clean In0.5Ga0.5As(110), O atom (bonded to Ru) of intact adsorbed RuO4, surface coverage 0.69 nm⁻² | r²SCAN+rVV10 (remark: the alloy is an ordered stand-in; a bond of the surface opens) | O–Ru bond length 1.65 angstrom | height relative to the topmost heavy atom of the surface before adsorption 1.7 angstrom